Task: estimate the rev-vdW-DF2 result for SiH4 adsorbed on the Mo(110) surface precovered with 2.7 × 10^14 N(CH3)2/cm² (cell cross-section 1.12 nm^2) (remark: the layer rearranges into a higher form than its reference, and a lower one may exist; an adsorbed state may be short-lived; it may split as it lands).
Answer: shortest Si–Mo bond length between adsorbate and surface 2.49 Å, shortest H–Mo bond length between adsorbate and surface 1.82 Å and maximum Si–H bond distance in the adsorbate 1.78 Å

Q: What does rev-vdW-DF2 give for Zr4Al3 in P6/mmm?
A: The mean atomic volume is 19.6 A^3/atom.

Task: estimate the ωB97M-V/SMD//B3LYP-D4 with 12 explicit outer waters result for the [FeF3(OH)(H2O)2]⁻ anion in water (octahedral sextet, five unpaired electrons).
Answer: net intrinsic atomic orbital charge of the outer-sphere water molecules -0.16 e

Q: What does HSE give for Al on C's site in C in Fd-3m (with the pure elements as reservoirs) (remark: not checked against measurements)?
A: The formation energy for EF in the middle of the band gap is 6.38 eV, the favoured charge state with the Fermi energy at the middle of the band gap is -1 e, the formation energy in the +1 charge state with the Fermi level at the valence band maximum is 7.93 eV, the formation energy in the 0 charge state with the Fermi level at the valence band maximum is 8.09 eV and the formation energy in the -1 charge state with the Fermi level at the valence band maximum is 9.03 eV.

Q: What does B2GP-PLYP-D3(BJ)//ωB97X-D3(BJ) give for gaseous SF3Br (name: bromotrifluorosulfur) (remark: not checked against measurements)?
A: The vertical ionisation energy (VIE) is 11.77 eV, the vertical electron affinity is 1.01 eV, the EA_ad is 2.54 eV and the VDE of the anion is 3.89 eV.

Q: What does r²SCAN molecular dynamics give for the recoil ejection of O from the surface of initially bare TiN(100), then modified (N replaced by 2 O: 8.4 per nm²) (single trajectory, topmost O bonded to 2 Ti atoms of the slab and given 11.01 eV of kinetic energy along the outward normal, 0.71 nm² supercell, T = 0 K)?
A: The surface-normal KE of O (t = 4.76 fs) is 9.79 eV, the surface-normal KE of O (t = 10.06 fs) is 6.93 eV, the surface-normal KE of O (t = 15.39 fs) is 4.56 eV, the surface-normal KE of O (t = 23.5 fs) is 2.77 eV, the surface-normal KE of O (t = 33.53 fs) is 1.91 eV and the surface-normal KE of O (t = 43.43 fs) is 1.39 eV.

Q: What does scalar-relativistic Hartree-Fock give for a two-atom system of uncharged O and Ti in free space (zero of energy at infinitely separated atoms, lowest electronic state obtained) (remark: not checked against measurements)?
A: The two-body interaction energy at 0.125 Å separation is 8884.1 eV, the two-body interaction energy at 0.15 Å separation is 6510.7 eV, the two-body interaction energy at 0.2 Å separation is 3775.5 eV, the two-body interaction energy at 0.25 Å separation is 2350.8 eV, the two-body interaction energy at 0.3 Å separation is 1557.7 eV and the two-body interaction energy at 0.35 Å separation is 1089.8 eV.

Q: What does r²SCAN give for the (0001) I2 intrinsic stacking fault in indium arsenide in No. 186?
A: The planar fault energy is -29.7 mJ/m² and the unrelaxed fault energy is -29.1 mJ/m².